DFT results

the reaction Al(CH3CH(CH2)CH3)2(Cp)* → Al(CH3CH(CH2)CH3)(Cp)* + CH3CH(CH2)CH3* on Al/Sc-terminated Al3Sc(111)
functional: rev-vdW-DF2
remark: this method puts whole depositions too far uphill
energy of reaction with all species adsorbed separately: -0.16 eV

bare W(110), reaction HfCl4 → HfCl3* + Cl* at a full inhibitor layer of 1,2,4-triazole (bound by triazole → C2H3N3*; 2.7 per nm²), less one molecule per cell,, 1.48 nm² cell
functional: r2SCAN+rVV10
remark: not checked against measurements
reaction energy to the adsorbed products, relative to the separated reactants: -3.28 eV